Simulation summary

SiO2 in I-42d, substitutional Cd impurity at the Si site, sublattice concentration 1/16 by LDA → net spin magnetisation per cell 2 μ_B, highest spin magnetic moment among all atomic sites 0.291 μ_B
Y5Ir4Ni in P4/mmm, (110) surface, 9.4 Å slab by HSE06 → electronic DOS in a window of about ±0.2 eV centered on the Fermi energy 0.444 states/eV per atom
Ag2N2C2SO in Pm by LDA → electron effective mass 0.70 mₑ
LaZnAl in Imm2, (100) surface, 4.6 Å slab by PBEsol → specific surface energy 1.21 J/m²
LiTiFePt in F-43m, (110) surface, 6.2 Å slab by LDA → work function φ 4.15 eV
NiSi2 in Fm-3m, (311) surface, 14.6 Å slab by HSE06 → calculated energy gap 0.00 eV
Ba3W2O9 in R-3m, substitutional Rb impurity at the Ba site (site 2 of 2), sublattice concentration 1/6 by HSE06 → calculated largest spacing between adjacent energy levels near the Fermi level 3.410 eV, calculated energy gap between occupied and unoccupied states 0.000 eV, net spin magnetisation per cell 1 μ_B, highest spin magnetic moment among all atomic sites 0.313 μ_B
CaSnO3, slab cut parallel to the (110) plane, ~12 Å thick, indexed on the ordered crystal's axes, outermost Ca replaced by Sr by HISS (remark: doubtful: the cells may differ in a second way, such as a distortion that only some of them made, so their differences needn't come from the stated change) → calculated energy gap 4.29 eV
CdGePAs in Cc, substitutional Ag impurity at the Cd site, 12.5% Ag doping by r2SCAN → lattice constant a 8.308 Å, b 8.314 Å, c-axis lattice parameter 6.835 Å, mean dopant-site bond length (CN = 4) 2.527 Å, relative variation of the volume per atom -0.718 %
Nb2C in P-3m1, (10-10) surface, 8.1 Å slab by r2SCAN (remark: doubtful: it includes the strain energy of another functional's geometry) → specific surface energy 3.25 J/m²
NaGaBr4 in Pnma, substitutional Te impurity at the Br site (site 1 of 3), sublattice concentration 1/16 by HSE06 → calculated largest spacing between adjacent energy levels near the Fermi level 1.820 eV, calculated energy gap between occupied and unoccupied states 1.444 eV, net spin magnetisation per cell 1 μ_B, highest spin magnetic moment among all atomic sites 0.468 μ_B
Ag2ClBr in Fmm2 by PBEsol+D3(BJ) (remark: doubtful: it includes the strain energy of another functional's geometry) → formation energy from the elements -0.26 eV per atom
Mg2Y3In in P-3m1, (11-20) surface, 10.6 Å film by optB86b-vdW → work function φ 3.78 eV
Zn3CdSSeTe2 in Amm2 by SevenNet-l3i5 (machine-learned potential) → average volume per atom 27.2 Å3/atom
LaSc5Al4 in P4/mmm, (101) surface, 13.2 Å slab by HISS → electronic DOS in a window of about ±0.2 eV centered on the Fermi energy 0.586 states/eV per atom
Sc4CNO2 in I4/mmm, (100) surface, 6.7 Å slab by HSE06 → electronic DOS in a window of about ±0.2 eV centered on the Fermi energy 0.175 states/eV per atom
VCr8 in I4/mmm, (100) surface, 8.5 Å slab by r2SCAN → avg. NN distance r_NN 2.350 Å, extent of the slab's atomic coordinates along the surface normal 7.113 Å
In5GaAs3Sb3 in P3m1, neutral In vacancy (site 4 of 5), supercell size: 36 atoms by r2SCAN → average outward relaxation of the first-neighbor shell around the defect -0.212 Å, maximum host-atom displacement 0.385 Å
PdCo3SiGe3 in Cm, substitutional Cu impurity at the Pd site, sublattice concentration 1/4 by r2SCAN → lattice constant a 11.66 Å, b 3.621 Å, c-axis lattice parameter 5.344 Å, average distance from the dopant site to its nearest neighbor 2.247 Å, relative variation of the volume per atom -0.670 %
PdPtNi2Si4 in Pm by optB86b-vdW → calculated energy gap 0.00 eV
La4BiAs2 in P2_1/m, substitutional Pb impurity at the As site, sublattice concentration 1/8 by r2SCAN → electronic DOS in a window of about ±0.4 eV centered on the Fermi energy 0.741 states/eV per atom
LiBa2RuO6 in Fm-3m, substitutional Ca impurity at the Ba site, sublattice concentration 1/8 by PBEsol+DMFT → maximum PM-phase persistent d-shell moment 0.455 μ_B, largest instantaneous d-electron local moment 1.744 μ_B
NiAu2Zn in P4mm, (110) surface, 6.0 Å slab by PBEsol → electronic DOS in a window of about ±0.2 eV centered on the Fermi energy 0.515 states/eV per atom
fluorite-type RaF2, (111) surface, 11.0 Å slab by HSE06 → calculated energy gap 7.40 eV
cubic Laves phase TiCo2, substitutional Ge impurity at the Ti site, 25% Ge doping by r2SCAN+rVV10 → electronic DOS in a window of about ±0.4 eV centered on the Fermi energy 1.307 states/eV per atom
Zr2Pt9Sn in P4/mmm, substitutional Ni impurity at the Pt site (site 2 of 4), sublattice concentration 1/18 by BEEF-vdW (remark: doubtful: it includes the strain energy of another functional's geometry) → substitution energy 0.65 eV
IrRhAl4 in C2/m, (010) surface, 3.6 Å film by r2SCAN (remark: doubtful) → electronic DOS in a window of about ±0.2 eV centered on the Fermi energy 0.337 states/eV per atom
ScTi3Ni8 in R3m by HSE06 (remark: doubtful: it includes the strain energy of another functional's geometry) → formation energy from the elements -0.27 eV per atom
Ca9TeSe2C9 in P-62m by PBEsol → threshold energy for strong absorption (10 per micrometer) 1.928 eV, reflectance (589 nm) 29.88 %, refractive index n (λ = 589 nm) 3.154, extinction coefficient at 589 nm 0.858, refractive index n (λ = 193 nm) 1.975, extinction coefficient at 193 nm 1.687
Ag3AuSe2 in R32, (10-10) surface, 8.4 Å slab by MS-B86bl → ionization potential 5.23 eV
LaCoPdP2, slab cut parallel to the (110) plane, t_film ≈ 8 Å, surface ∥ parent {100}_tet by HISS → calculated energy gap 0.00 eV
RhPtPd4 in C2/m, (001) surface, 8.4 Å slab by HSE06 (remark: doubtful: it includes the strain energy of another functional's geometry) → specific surface energy 1.62 J/m²